DFT results

Crystal	Symmetry	Theory	Magnetization M [μ_B/atom]
Y14Ge4O29F5	P1	r²SCAN	0.1
Rb₃GaCr₂Cl₉	P3̄m1, trigonal	r2SCAN+U+rVV10	0.0
Cs₄Fe₂O₅	C2/c, monoclinic	r2SCAN+U	0.0
CsPuTeO₆	Imma, orthorhombic	r²SCAN	0.0
YMnSe3	Pnma	r²SCAN	0.8
K2VF5	Immm	r2SCAN+U	0.0
LiCdF₄	P1̄, triclinic	r²SCAN	0.2
Pd₁₂Pt₃Ag	P4/mmm, tetragonal	r²SCAN	0.3
Sr₄Rh₃Zn	Pmm2, orthorhombic	r²SCAN	0.0
RbNpVO₆	C2, monoclinic	r2SCAN+U	0.1
TiNb₄V	P1̄, triclinic	r²SCAN	0.0
YCo₆Zn₆	Immm, orthorhombic	r²SCAN	0.7